First-principles data

According to DFT (r2SCAN), angelellite (As2Fe4O11) has a computed least direct gap of 1.66 eV.

According to DFT-PBE, AlO4Ta (space group P2/c) has a computed least direct gap of 3.89 eV.